Computed values

With GGA-PBEsol, we obtain for HfO₃Sr [R3c, rhombohedral] (lattice fixed to that of CaHfO₃) (remark: without LO-TO splitting) a top optical phonon of 872 cm-1.
With r²SCAN, we obtain for BiGa₂Sb [P4̄m2, tetragonal] a calculated band gap of 0.00 eV.